SrI2 (space group No. 166), two-dimensional structure, 1 layer thick by HISS -> ionization potential 7.98 eV
SrRhF6 (11-20) (space group No. 166), film thickness 7.2 Å by r2SCAN+D3(BJ) -> ionization potential 7.82 eV